- InAl3P4 (space group P3m1), +3% biaxial strain in the (11-20) plane, other dimensions held: CHGNet 0.3.0 (machine-learned potential) elastic strain energy 16.16 meV/atom, mean in-plane stress (negative in compression) 3.732 GPa